| Compound | Symmetry | Method | Remark | net magnetization [Bohr magnetons per atom] |
|---|---|---|---|---|
| mercury manganese telluride HgMn4Te4 | I4/mmm, no. 139 | r2SCAN+rVV10 | - | 0.00 |
| intermetallic SrLaAl | P2/m, no. 10 | r2SCAN meta-GGA | - | 0.00 |
| intermetallic In3AlBi4 | P-42m, no. 111 | r2SCAN+rVV10 | - | 0.00 |
| Ti4FeNi3Pb3Bi | R3m, no. 160 | r2SCAN meta-GGA | - | 0.00 |
| calcium lanthanum gallium phosphide CaLaGaP | Cmcm, no. 63 | SCAN | the magnetic order is undecided | 0.04 |
| intermetallic MgPdBi2 | Cmce, no. 64 | r2SCAN+rVV10 | - | 0.00 |
| Cu2Be2GeO5 | Cc, no. 9 | r2SCAN meta-GGA | - | 0.00 |
| lithium rhodium sulfide LiRhS2 | Fd-3m, no. 227 | r2SCANh | - | 0.00 |
| germanium(IV) nitride | P-43m, no. 215 | r2SCAN meta-GGA | - | 0.00 |
| CoMnFeCrN4 | Pc | r2SCAN meta-GGA | - | 0.25 |
| palladium ruthenium oxide PdRu2O4 | Pmn21, no. 31 | r2SCAN meta-GGA | - | 0.00 |
| sodium magnesium silicide Na6MgSi8 | Pa-3, no. 205 | r2SCAN meta-GGA | - | 0.00 |
| hafnium titanium oxide HfTi3O5 | Cc, no. 9 | r2SCAN+U | - | 0.00 |
| zirconium ruthenium oxide ZrRu2O6 | P42/mnm, no. 136 | r2SCAN meta-GGA | - | 0.00 |
| platinum tin vanadium selenide Pt2SnVSe6 | P3m1, no. 156 | r2SCAN+rVV10 | the magnetic order is undecided | 0.14 |
| zinc chromium nitride ZnCr4N5 | I4/m, no. 87 | r2SCAN meta-GGA | - | 0.00 |